DFT results

NbPt7 (C2/m), neutral Nb(Pt) (next to 3 Nb and 9 Pt), Pt-rich limit, 32-atom supercell by optB88-vdW (remark: doubtful: it includes the strain energy of another functional's geometry) → energy of formation 2.29 eV